DFT results

r2SCAN predicts that La4SbTe7 in P-4m2 has a total magnetic moment per atom of 0.00 μB/atom.
r2SCANh predicts that Lu16O15Se8S in Cm has a total magnetic moment per atom of 0.00 μB/atom.
r2SCAN gives PbBi8Si7O28 in Cm a total magnetic moment per atom of 0.00 μB/atom.
r2SCAN predicts that ZnNi4Zr in F-43m has a total magnetic moment per atom of 0.00 μB/atom.
r2SCAN+rVV10 gives Li2RbPS4 in I-42m a total magnetic moment per atom of 0.00 μB/atom.
r2SCAN gives Hg2CdTe2Se in P3m1 a total magnetic moment per atom of 0.00 μB/atom.
r2SCAN predicts that potassium trichlorocuprate(I) in Pnma has a total magnetic moment per atom of 0.00 μB/atom.
r2SCAN0 gives bismuth tantalate in Pnna a total magnetic moment per atom of 0.00 μB/atom.
HSEsol predicts that chalcopyrite magnesium germanium phosphide has a total magnetic moment per atom of 0.00 μB/atom.
r2SCAN gives SnTi2PbO6 in Amm2 a total magnetic moment per atom of 0.00 μB/atom.
r2SCAN+rVV10 gives titanium(IV) sulfide in R3m a total magnetic moment per atom of 0.00 μB/atom.
HSE06+D3 predicts that PbAg2SeS2 in Cmc21 has a total magnetic moment per atom of 0.00 μB/atom.